1. BaCu2Si (space group R-3m, #166), neutral Si vacancy defect (VSi), 32-atom cell, μi = μi(pure element): r2SCAN+SOC (remark: doubtful: it includes the strain energy of another functional's geometry) formation energy 2.66 eV
2. LaIr2Ge2 (space group P4/nmm), (100) surface, 4.3 Å film: optB88-vdW work function 4.19 eV
3. ThPt2B2C (space group I4/mmm, #139): DFT-PBEsol formation energy -0.68 eV per atom
4. LuTlPo2 (space group R-3m, #166), (11-20)-oriented surface, film thickness 8.8 Å: DFT-HSE06 mean distance to the nearest neighbour 3.110 Å, distance between the film's outermost nuclei 7.269 Å, shortest distance between two atoms 2.980 Å
5. zinc molybdenum oxide (space group C2/c, #15), atomically thin sheet, thickness of 2 layers: DFT-HSE06 electron affinity 4.60 eV
6. Sc3Rh2In3 (space group P-62m, #189), Ir-on-Rh substitution (IrRh), 1 out of 6: rev-vdW-DF2 (remark: doubtful: it includes the strain energy of another functional's geometry) substitution energy -0.01 eV
7. MnPtCuAl, film with its surfaces parallel to the (110) planes, about 11 Å thick, with indium in place of the outermost aluminum: DFT-r2SCAN work function 4.38 eV
8. MgV2O4 (space group I41/amd, #141), Ta-on-Mg substitution (Ta_Mg), 1 out of 4: DFT-PBEsol (remark: not the ground state) spin polarisation near the Fermi level 62.60 %, net spin moment of the cell 16.3 μB, largest spin moment on one atom 1.638 μB
9. MgCdIn4O8 (space group R3m), neutral In vacancy (4-fold site), 28-atom cell: mTASK net spin moment of the cell 3 μB, largest spin moment on one atom 0.568 μB
10. ordered HfS1.6Se0.4 (space group C2/m, #12), atomically thin sheet, 1L: rVV10 electron affinity 5.16 eV
11. Zr8Cu2FeNi (space group P422, #89): DFT-HSE06 formation energy 0.02 eV per atom
12. ordered InP0.5Sb0.5 (space group P1, #1), S-on-Sb substitution (SSb) (site 2 of 2), 1 out of 9: PET-OMAD-S (machine-learned potential) substitution energy -0.77 eV
13. copper (space group Fm-3m, #225), Ge substitutional (GeCu), 1 out of 27: PET-OMat-S (machine-learned potential) substitution energy -0.05 eV
14. chalcopyrite magnesium germanium diarsenide: r2SCAN+rVV10 theoretical widest gap near the Fermi level 1.253 eV, theoretical gap between filled and empty levels 1.253 eV
15. Mg2GeSe4 (space group I-42m, #121): DFT-HSE06 lattice constant a 6.159 Å, lattice constant c 10.24 Å, density 3.736 g/cm³, mean distance to the nearest neighbour 2.421 Å, shortest distance between two atoms 2.356 Å
16. B2 MnPd (space group Pm-3m, #221), Pt-on-Pd substitution (PtPd), 1 out of 16: DFT-PBEsol lattice constant a 3.050 Å, mean distance from the doped site to its 8 nearest neighbours 2.637 Å, change in volume per atom 0.020 %
17. TaNb2MoW2 (space group C2/m, #12): MS-B86bl (remark: doubtful: it includes the strain energy of another functional's geometry) formation energy -0.07 eV per atom
18. WIr7 (space group Fm-3m, #225), neutral W antisite on the Ir site (WIr) (next to 12 Ir), 32-atom supercell, W-rich conditions: DFT-PBEsol (remark: doubtful) formation energy -1.22 eV
19. Ba2AuCuAs2 (space group P-6m2, #187), (11-20)-oriented surface, film thickness 11.0 Å: DFT-r2SCAN theoretical smallest direct gap 0.259 eV
20. InGaSbAlAs4 (space group I-4, #82): DFT-PBEsol (remark: doubtful: the cell and its end members may not have kept one structure) energy of mixing from InGa2AlAs4 and InSb2AlAs4 in the I-4 structure 39.98 meV/atom
21. Ru2CoNi3Al6 (space group P3m1, #156), neutral Ni vacancy defect (VNi) (site 1 of 3), 36-atom cell, μi = μi(pure element): MACE-MPA-0 (machine-learned potential) formation energy 1.04 eV
22. Zr3Ir2NiZn2Ga (space group Cm, #8), Hf-on-Zr substitution (HfZr) (site 1 of 2), 1 out of 9: vdW-DF3-opt1 (remark: doubtful: it includes the strain energy of another functional's geometry) substitution energy 0.00 eV
23. Ir4Al (space group I4/m): DFT-PBEsol volume 14.0 Å³ per atom
24. FrY2F7 (space group Cmmm), neutral Y interstitial, 30-atom cell, from the pure elements: DFT-HSE06 formation energy 4.74 eV